DFT results

hybrid DFT (HSE06) gives Cl-decorated O vacancy near the interface of amorphous HfO₂ on amorphous SiO₂ (depth in a-HfO₂ = 2.7 Å, relative to interface 1) (remark: one site in one model; includes a wider rearrangement of the stack; a lower structure may be missing; not checked against measurements) an E_reaction (passivation, Cl₂ reservoir) at EF = E_midgap of amorphous HfO₂, negative for exothermic of -0.60 eV and an E_reaction (passivation by HCl, −1/2 H₂) at EF = E_midgap of a-HfO₂, negative for exothermic of 0.38 eV. DFT (r2SCAN) predicts that a Si dangling bond (backed by two Si and one Ge, a model of the Pb1 centre) with added Cl near the interface of SiO₂ layer on Si₀.₇₅Ge₀.₂₅(001) strained to match silicon in-plane (at a depth of 1.0 Å in the Si₀.₇₅Ge₀.₂₅ from interface 1) (remark: one site in one model; the site was built around H, so may be tight; a lower structure may be missing; its depth differs with its charge; not checked against measurements) has a defect passivation energy with a reservoir of Cl₂ molecules and a mid-gap Fermi level in Si₀.₇₅Ge₀.₂₅ (negative for an exothermic reaction) of -1.90 eV and a ΔE_pass for HCl → 1/2 H₂ passivation (exothermic < 0), EF at midgap of Si₀.₇₅Ge₀.₂₅ of -0.94 eV. hybrid DFT (HSE06) gives near-interface Si dangling bond (back-bonds: 2 Si, 1 O) + Cl, HfO₂/SiO₂/Si(001) (0.5 Å from the bottom SiO₂/Si(001) interface (interface 4), on the Si side) (remark: one site in one model; the site was built around H, so may be tight; a lower structure may be missing; not checked against measurements) an energy of passivation with Cl₂ molecules as the source or sink of atoms (EF midway between the Si VBM and CBM, negative if exothermic) of -3.04 eV and a reaction energy for passivation by HCl with release of 1/2 H₂ (EF at Si mid-gap, negative = exothermic) of -2.06 eV.